Simulation summary

stannite Ag$_{2}$ZnGeSe$_{4}$ by DFT (PBEsol) (remark: without LO-TO splitting) → highest-frequency Γ mode without LO–TO splitting 264 cm⁻¹
BaHf2As2 (I4/mmm) by optB86b-vdW → average volume per atom 25 Å3/atom
B1 TiC, uniaxial [001] strain of -0.75% by DFT (PBEsol) (remark: without LO-TO splitting) → highest-frequency Γ mode without LO–TO splitting 560 cm⁻¹
SrAg5 (F-43m), on the lattice of CaAg5 by WC → density of states N(E) averaged over approximately E$_{F}$ ± 0.2 eV 0.489 states/eV per atom
Ga$_{3}$PAs$_{2}$ (P3m1) by DFT-LDA → calculated bandgap energy 0.7 eV
In$_{3}$Te$_{2}$S$_{2}$ (C2/m) by PET-OMat-S (machine-learned potential) → elastic-constant Debye temperature T$_{D}$ 194.1 K
AlB$_{5}$P$_{5}$As (Pm), uniaxial [010] strain of +2% by GFN1-xTB (tight binding) → average volume per atom 14 Å3/atom
InAsO4 (Cmmm) by DFT (PBEsol) → Hill shear modulus 75.30 GPa, Young's modulus (Voigt–Reuss–Hill average) 198.7 GPa, Poisson's ratio (Voigt–Reuss–Hill average) 0.319, polycrystalline longitudinal elastic wave velocity v$_{l}$ 6.707 km s⁻¹, polycrystalline shear wave velocity 3.457 km s⁻¹, elastic-constant Debye temperature T$_{D}$ 516.0 K
YAg$_{2}$In (Fm$\bar{3}$m) by LDA+U → density of states N(E) averaged over approximately E$_{F}$ ± 0.4 eV 0.353 states/eV per atom
CaZnAl$_{4}$ (F$\bar{4}$3m), with the lattice vectors of CaMgAl$_{4}$ by revTPSS → density of states N(E) averaged over approximately E$_{F}$ ± 0.2 eV 0.470 states/eV per atom
WC-type NbN by PBEsol+DMFT → largest long-lived d-shell local moment in the paramagnetic state 0.028 μ_B, instantaneous d-shell moment (maximum over sites) 1.568 μ_B
ZrNi$_{2}$P$_{2}$ (P$\bar{3}$m1) by PET-OMat-S (machine-learned potential) → formation energy from the elements -0.9 eV/atom
KLaSSe (R3m) by PET-OMat-S (machine-learned potential) → minimum optical phonon frequency ω$_{min}$ at the Γ point (imaginary modes negative) 85.16 cm⁻¹, average lattice thermal conductivity at 300 K 2.732 W/m·K, κ$_{L}$ (⊥ c, 300 K) 3.506 W/m·K, κ$_{L}$,c(300 K) 1.185 W/m·K, isotopically pure lattice thermal conductivity κ$_{pure}$ at 300 K, averaged over x, y and z 2.756 W/m·K
ZrIr$_{2}$Ga (P4/mmm) by MACE-MPA-0 (machine-learned potential) → average volume per atom 16 Å3/atom
CaZrO$_{3}$ (R$\bar{3}$c) by rigid-ion Morse (force field) (remark: without LO-TO splitting) → highest-frequency Γ mode without LO–TO splitting 928 cm⁻¹
Si$_{3}$C (P$\bar{4}$m2), ε$_{biax}$ = +0.8% in the (001) plane by DFT (PBEsol) → unit cell dimension a 3.436 Å, c-axis lattice parameter 4.977 Å, calculated density 2.720 g/cc, mean NN distance 2.058 Å, shortest center-to-vertex distance in the Si coordination polyhedron 1.986 Å, distance from silicon to the furthest atom in its first coordination sphere 2.276 Å